First-principles data

formula & space group & case & method & result \\
\hline
Nb2WReSe8 & Pmm2 & In substituting for Re, 1 in 4 & rVV10 & D(E) averaged from about 0.4 eV below to about 0.4 eV above EF 0.473 states/eV per atom; spin polarization near the Fermi level -1.02 %; largest local magnetic moment (spin contribution) 0.137 μB \\
ordered Mg0.5Cd0.5Te & No. 12 & neutral vacancy on the tellurium sublattice (VTe) (next to 4 Cd and 2 Mg), 48-atom cell & GAM & D(E) averaged from about 0.4 eV below to about 0.4 eV above EF 0.110 states/eV per atom \\
V3Ta2NbC6 & No. 99 & neutral vacancy on the vanadium sublattice (v_V) (site 3 of 3), 48-atom cell & HSE06 & D(E) averaged from about 0.4 eV below to about 0.4 eV above EF 0.308 states/eV per atom \\
Sr2Pt3Sn & No. 166 & strontium-site potassium (KSr), 1 in 8 & HSE03 & D(E) averaged from about 0.4 eV below to about 0.4 eV above EF 0.356 states/eV per atom \\